formula & symmetry & method & remark & ratio of bulk modulus to shear modulus & compressional wave velocity [km s⁻¹] & transverse sound velocity [km s⁻¹] & average elastic wave velocity v$_{m}$ [km s⁻¹] & θ$_{Debye}$ [K] & minimum lattice thermal conductivity [W m⁻¹ K⁻¹] \\
\hline
ErZnTl & P6$_{3}$/mmc & DFT-r2SCAN & metallic, and in good metals electrons carry most of the heat & 1.59 & 3.52 & 2.06 & 2.28 & 242 & 0.54 \\
Ta2Nb5 & I4/mmm & DFT-r2SCAN & metallic, and in good metals electrons carry most of the heat & 6.10 & 4.52 & 1.66 & 1.88 & 214 & 0.63 \\
Rh$_{3}$ZnGa$_{2}$ & P4/mmm & DFT-r2SCAN & metallic, and in good metals electrons carry most of the heat & 2.22 & 5.61 & 2.97 & 3.32 & 416 & 1.1 \\
FeRhPd$_{2}$ & P4mm & DFT-r2SCAN & metallic, and in good metals electrons carry most of the heat & 3.13 & 4.96 & 2.35 & 2.64 & 324 & 0.91 \\
CuSeO$_{4}$·H$_{2}$O & P-1 & DFT-r2SCAN & - & 1.61 & 4.43 & 2.58 & 2.87 & 387 & 1.1 \\
CaCrB$_{3}$O$_{7}$ & Cmme & r2SCAN+U & - & 1.56 & 9.81 & 5.76 & 6.39 & 923 & 2.8 \\
YAgZnAl & F-43m & DFT-r2SCAN & metallic, and in good metals electrons carry most of the heat & 2.83 & 4.51 & 2.21 & 2.48 & 278 & 0.70 \\
Ca$_{2}$Mg$_{3}$Ag & P6$_{3}$/mmc & DFT-r2SCAN & metallic, and in good metals electrons carry most of the heat & 1.97 & 4.67 & 2.57 & 2.86 & 288 & 0.62 \\